With PBEsol+DMFT, we obtain for Mn14FeAl (Amm2, no. 38) a largest lasting moment of a d shell in the paramagnet of 0.721 μB, a largest instantaneous moment of a d shell of 2.145 μB and a mass enhancement of the quasiparticles of 1.677. With PET-OMat-S (machine-learned potential), we obtain for TiWCu2Rh2 (Imm2, no. 44) a lowest optical phonon at the zone centre (negative if imaginary) of -81.55 cm⁻¹. With SOGGA, we obtain for Ag7Ge (Fm-3m, no. 225) a density of states within about 0.2 eV of the Fermi level of 0.267 states/eV per atom. Calculations on WCo5 (Cmmm) with GGA-PBEsol yield a volume of 10.9 Å³ per atom.